Formula  Space group  System  Functional  Relative change in ρ at one-tenth of the assumed scattering rate [%]  DMFT-calculated S²/ρ in the PM phase at 600 K [μW/(cm K²)]  Electronic contribution to the thermal conductivity of the paramagnetic phase at 600 K (DMFT) [W/m·K]
CsFe$_3$Te$_3$  P-3  double counting: fixed, bands: r2scan, kelvin: 600  r2SCAN+DMFT at 600 K with a fixed double counting  2  0.2  2.2